## Sr2CdAs2 (No. 36), (100) surface plane, 6.6 Å film
DFT-r2SCAN results
ionization energy: 3.93 eV

## CsCuZrSe3 (No. 63), neutral cesium vacancy defect (Vac_Cs), 36-atom cell, from the pure elements
AM05 results
remark: doubtful: it includes the strain energy of another functional's geometry
defect formation energy: 2.74 eV

## HfZrCSi (No. 123), (110) surface plane, 7.5 Å film
r2SCAN+SOC results
remark: doubtful
work function: 4.68 eV

## RbBe4As2P (No. 12)
CAM-B3LYP results
remark: doubtful: it includes the strain energy of another functional's geometry
energy of mixing from RbBe4P3 and RbBe4As3 in the R-3m structure: 17.14 meV/atom

## Sc4AsBi3 (Cmmm), neutral Bi vacancy (site 2 of 2), 32-atom cell
BLYP results
density of states within about 0.4 eV of the Fermi level: 0.349 states/eV per atom

## CaPd3Au2 (P6/mmm), La substituting for Ca, 1 in 6
DFT-HSE06 results
density of states within about 0.4 eV of the Fermi level: 0.331 states/eV per atom

## PtS (platinous sulfide) (No. 84), tungsten replacing platinum (W_Pt) (site 3 of 3), 1 in 16
DFT-HSE06 results
calculated widest gap near the Fermi level: 0.342 eV
calculated gap between filled and empty levels: 0.307 eV
net spin moment of the cell: 4 μB
largest spin moment on one atom: 2.525 μB
observed: undoped PtS (P42/mmc): band gap 0.64 eV (thermal gap)

## CaLaYAg (No. 99), (110) surface plane, 12.8 Å film
DFT-PBEsol results
work function: 2.99 eV